CaZnOTe (space group P63mc) (on the lattice of SrZnOTe) was studied in GW (G₀W₀@r²SCAN), where its computed smallest direct gap equals 2.813 eV.
B₂AsSb (space group R3m, no. 160) (uniaxially strained by +3% along [11̄00], zero transverse strain) was studied in HSE12s, where its computed smallest direct gap equals 1.647 eV.
Tl₂MgCaBrCl₅ (space group P1, no. 1) (3 GPa) was studied in HSE06, where its computed smallest direct gap equals 4.473 eV.
Zn4AlGa3O10 (space group Fmm2) was studied in DD-RSH-CAM, where its computed smallest direct gap equals 3.721 eV.
Within GW (G₀W₀@r²SCAN), Zn₂Cd₂SnTe₅ (space group R3m, no. 160) is found to have a computed smallest direct gap of 1.624 eV.
Ag₂HSeI (space group P2₁/m, no. 11) was studied in r²SCAN+D3(BJ), where its computed smallest direct gap equals 0.921 eV.
Within DSH, MoS₃ (molybdenum trisulphide) (space group Pnma, no. 62) is found to have a computed smallest direct gap of 2.006 eV.
ZnGeO₃ (zinc metagermanate) (space group Amm2, no. 38) was studied in HSE06, where its computed smallest direct gap equals 3.293 eV.
Within GW (G₀W₀@HSE06), CoBr₃ (cobalt tribromide) (space group C2/m, no. 12) (same cell size and shape as RhBr₃) is found to have a computed smallest direct gap of 3.702 eV.
Within TPSSh, GaCdCuTe₃ (space group Cm, no. 8) is found to have a computed smallest direct gap of 0.770 eV.
Within HSE06, Al₂In₃P₃As₂ (space group Imm2, no. 44) (same cell size and shape as In₃Ga₂P₃As₂) is found to have a computed smallest direct gap of 1.789 eV.
Within HSE06+D3(BJ), TlSiS3 (space group P-31m) (+1% biaxial strain in the (0001) plane) is found to have a computed smallest direct gap of 1.737 eV, an E_strain of 1.938 meV atom⁻¹ and a half-trace of the in-plane stress tensor (compression negative) of 1.433 GPa.